formula, system, functional, outward z-displacement of Mo at time 15.13 fs [angstrom], outward z-displacement of Mo at time 31.7 fs [angstrom], outward z-displacement of Mo at time 47.5 fs [angstrom], outward z-displacement of Mo at time 69.68 fs [angstrom], outward z-displacement of Mo at time 95.03 fs [angstrom], outward z-displacement of Mo at time 124.76 fs [angstrom]
clean Mo(100) surface after addition of 2.5 S/nm², "recoil ejection of Mo from the surface, Mo launched straight out along the surface normal, E_recoil = 7.046 eV, 9×Mo-Mo + 1×Mo-S bonds, 0.98 Å under the highest atom, A = 0.79 nm², T = 0 K, one run", r2SCAN molecular dynamics, 0.55, 1.08, 1.53, 2.05, 2.55, 3.02